NbIr in P4/mmm, no. 123 was studied in r2SCAN, where its 4d orbital population per Nb atom (occupied states) equals 4.2, its centre of gravity of the occupied Nb 4d states with respect to the Fermi energy equals -2.72 eV, its 5d orbital population per Ir atom (occupied states) equals 7.9 and its centre of gravity of the occupied Ir 5d states with respect to the Fermi energy equals -3.22 eV.